Calculated properties

orthorhombic iridium monosilicide (Pnma, orthorhombic), substitutional germanium on the iridium site
functional: DFT-r2SCAN
Bader charge of Ge: 0.32 e
magnetic moment of Ge: 0 μB
relaxation volume: 5.8 Å³
shortest Ge-Si distance: 2.51 Å
shortest Ge-Ir distance: 2.60 Å

cubic zirconium(IV) carbide (Fm3̄m, cubic), diffusion of interstitial germanium
functional: DFT-r2SCAN
Bader charge of Ge (in the lowest state): -0.89 e
magnetic moment of Ge (in the lowest state): 0 μB
relaxation volume (in the lowest state): 20.0 Å³
shortest Ge-C distance (in the lowest state): 2.12 Å
shortest Ge-Zr distance (in the lowest state): 2.54 Å

orthorhombic nickel monosilicide (Pnma, orthorhombic), one excess Ge atom, occupying a Si site after displacing its Si atom
functional: DFT-r2SCAN
Bader charge of Ge: 0.23 e
magnetic moment of Ge: 0 μB
relaxation volume: 21.7 Å³
shortest Ge-Ni distance: 2.19 Å
shortest Ge-Si distance: 2.56 Å

tetragonal Ti₂CN (I4₁/amd, tetragonal), diffusion of interstitial germanium, ordered phase of the alloy
functional: DFT-r2SCAN
Bader charge of Ge (at the transition state): 1.11 e
magnetic moment of Ge (at the transition state): 0 μB
relaxation volume (at the transition state): 22.8 Å³
shortest Ge-N distance (at the transition state): 1.80 Å
shortest Ge-C distance (at the transition state): 1.84 Å
shortest Ge-Ti distance (at the transition state): 2.13 Å

diamond-cubic Ge (Fd-3m), Sb on Ge's site next to interstitial O, at the measured lattice, charge +1
functional: DFT-r2SCAN
Bader charge of Ge (one atom 3.7 Å from the defect's centre): 0.02 e
Bader charge of Ge (one atom 3.8 Å from the defect's centre): -0.01 e
Bader charge of Ge (one atom 3.9 Å from the defect's centre): 0.02 e
Bader charge of Ge (one atom 4.0 Å from the defect's centre): -0.01 e
Bader charge of Ge (one atom 4.2 Å from the defect's centre): 0.02 e
Bader charge of Ge (one atom 4.4 Å from the defect's centre): 0.01 e

cubic AlIr (Pm3̄m, cubic), germanium diffusion via vacancies, on the Al sublattice, in a pair with one Al vacancy
functional: DFT-r2SCAN
Bader charge of Ge (in the lowest state): 0.69 e
magnetic moment of Ge (in the lowest state): 0 μB
relaxation volume (in the lowest state): -5.6 Å³
shortest Ge-Ir distance (in the lowest state): 2.53 Å
shortest Ge-Al distance (in the lowest state): 3.02 Å

Si (Fd-3m), cleavage through a sheet of Ge on Si sites in the (111) plane, 3.9 Ge per nm² or 1 per 2 primitive cells of the plane, neutral cell, cut between atomic planes 2.36 Å apart, with Ge on the relaxed surface after cleaving
functional: DFT-r2SCAN
Bader charge of Ge: -0.20 e
shortest Ge-Si distance: 2.349 Å
height of Ge above the outermost host atom: 0.74 Å

ScAl (Pm-3m), Ge migration by the vacancy mechanism, starting from Ge on Sc's site and a vacancy of Sc, whose lowest pair has Ge moved to Al's site
functional: DFT-r2SCAN
Bader charge of Ge (in the lowest state): -1.68 e
magnetic moment of Ge (in the lowest state): 0 μB
relaxation volume (in the lowest state): -18.2 Å³
shortest Ge-Sc distance (in the lowest state): 2.82 Å
shortest Ge-Al distance (in the lowest state): 2.89 Å

cubic columbium carbide (Fm3̄m, cubic), germanium diffusion via vacancies, on the Nb sublattice, in a pair with one Nb vacancy
functional: DFT-r2SCAN
Bader charge of Ge (at the transition state): 1.17 e
magnetic moment of Ge (at the transition state): 0 μB
relaxation volume (at the transition state): 5.4 Å³
shortest Ge-C distance (at the transition state): 1.96 Å
shortest Ge-Nb distance (at the transition state): 2.54 Å

added Ge atom in a-TiB₂, initial guess: largest voids, structure relaxed, mean across sites
functional: DFT-r2SCAN
remark: a learned potential made the glass
Bader charge of Ge (at rest): -0.10 e
Bader volume of Ge (at rest): 15.2 Å³
magnetic moment of Ge (at rest): 0 μB
distance from Ge to its nearest atom (at rest): 2.06 Å